With r2SCAN, we obtain for Rb2ZnSiTe4 in C2 a heat of formation of -0.7 eV per atom. Calculations on SrLu2O(BO3)2 in Amm2 with r2SCAN yield a heat of formation of -3.1 eV per atom. With r2SCAN+rVV10, we obtain for In(OH)2F·H2O in P21 a heat of formation of -1.5 eV per atom. With r2SCAN, we obtain for lithium nitride (Li3N4) in I4/mmm a heat of formation of -0.2 eV per atom. With PBE, we obtain for the Y-Rh-In compound YRhIn5 in P4/mmm a heat of formation of -0.4 eV per atom. With r2SCAN, we obtain for calcium actinium sulfide (CaAc2S4) in I-42d a heat of formation of -2.5 eV per atom. With r2SCAN, we obtain for chromium vanadium selenide (Cr2V3Se6) in C2/m a heat of formation of -0.9 eV per atom. Calculations on Al2PbAs2Se in R3m with r2SCAN yield a heat of formation of -0.6 eV per atom.